Simulation summary

Within HSE06 + spin-orbit coupling, Bi2Ge3S6 [R3m] is found to have an intrinsic charge-carrier density (ni, 300 K) of 6.2e+20 cm^-3, an intrinsic charge-carrier density (ni, 600 K) of 6.3e+20 cm^-3 and an intrinsic charge-carrier density (ni, 900 K) of 6.8e+20 cm^-3.
Within r²SCAN + spin-orbit coupling, Zr2RuPdSb2 [I-42d] (remark: The undoped crystal's own electrons and holes change the coefficient by 10 μV/K or more up to 10¹⁹ per cm³ at 900 K, and the second set's often at heavier doping and lower temperature too. Those values hang on the gap, and on giving electrons and holes the same relaxation time. HSE06 gives these bands a gap of 1.14 eV) is found to have an intrinsic charge-carrier density (ni, 600 K) of 2e+16 cm^-3 and an intrinsic charge-carrier density (ni, 900 K) of 9.3e+17 cm^-3.
Within r²SCAN + spin-orbit coupling, Al2ZnTe4 [I-4] is found to have an intrinsic charge-carrier density (ni, 900 K) of 8e+14 cm^-3.
Within r²SCAN + spin-orbit coupling, YbCdSn [P-62m] (remark: The undoped crystal's own electrons and holes change the coefficient by 10 μV/K or more up to 10²¹ per cm³ at 300 K, up to 10²¹ at 600 K and up to 10²¹ at 900 K, and the second set's often at heavier doping and lower temperature too. Those values, of which some even have their sign reversed, hang on the overlap, and on giving electrons and holes the same relaxation time. r2SCAN can close a real gap) is found to have an intrinsic charge-carrier density (ni, 300 K) of 2.3e+20 cm^-3, an intrinsic charge-carrier density (ni, 600 K) of 1.1e+21 cm^-3 and an intrinsic charge-carrier density (ni, 900 K) of 2.1e+21 cm^-3.